{"formula": "orthorhombic MnNiO₂", "sg": "Cmmm", "case": "external pressure of 4 GPa", "xc": "SevenNet-0 (machine-learned potential)", "remark": "without LO-TO splitting", "highest Γ-point phonon frequency [cm⁻¹]": 430}
{"formula": "orthorhombic NbCr₃", "sg": "Immm", "xc": "MACE-MPA-0 (machine-learned potential)", "remark": "without LO-TO splitting", "highest Γ-point phonon frequency [cm⁻¹]": 301}
{"formula": "hexagonal IrPd", "sg": "P-6m2", "xc": "PET-OMat-S (machine-learned potential)", "V/N [Å³ per atom]": 15}
{"formula": "trigonal Rh₂In₃", "sg": "P-3m1", "case": "external pressure of 16 GPa", "xc": "vdW-DF-cx", "remark": "without LO-TO splitting", "highest Γ-point phonon frequency [cm⁻¹]": 246}
{"formula": "rhombohedral ordered Cd₀.₆Zn₀.₄Se₀.₄Te₀.₆", "sg": "R3m", "xc": "DFT-PBEsol", "harmonic mean of the directional hole effective masses [m₀]": 0.171, "Voigt–Reuss–Hill shear modulus [GPa]": 18.03, "Hill-averaged Young's modulus [GPa]": 48.13, "elastic constant C11 [GPa]": 76.65, "elastic constant C12 [GPa]": 35.60}
{"formula": "rhombohedral CuGePS", "sg": "R3m", "case": "[1-100]–[11-20] shear strain: +3.38%", "xc": "DFT (LDA)", "density of states N(E) averaged over approximately E_F ± 0.2 eV [states/eV per atom]": 0.088}
{"formula": "orthorhombic TaW₃Si₈", "sg": "Pmmm", "xc": "DFT-HSE06", "heat of formation [eV/atom]": -0.4}
{"formula": "Hf2ZrS2Se4", "sg": "C2/m", "xc": "HSE06+D3(BJ)", "remark": "doubtful: it includes the strain energy of another functional's geometry", "heat of formation [eV/atom]": -1.6}
{"formula": "tetragonal WNi₃Zn₂", "sg": "P4/mmm", "xc": "PET-OMat-S (machine-learned potential)", "V/N [Å³ per atom]": 12}
{"formula": "B2PSb", "sg": "R3m", "case": "-1% uniaxial strain along [11-20]", "xc": "DFT-r2SCAN", "softest optical mode frequency at q = 0 (negative if unstable) [cm⁻¹]": 86.50}
{"formula": "orthorhombic Sr₂AgMg", "sg": "Amm2", "xc": "DFT-PBEsol", "remark": "without LO-TO splitting", "highest Γ-point phonon frequency [cm⁻¹]": 209}
{"formula": "trigonal Hf₃SSe₅", "sg": "P3m1", "case": "external pressure of 2 GPa", "xc": "r²SCAN+D3(BJ)", "unit cell dimension a [Å]": 3.696, "length of lattice vector c [Å]": 17.82, "ρ [g cm⁻³]": 7.579, "mean nearest-neighbour distance [Å]": 2.626, "mean distance between the hafnium site and the 6 closest atoms [Å]": 2.633}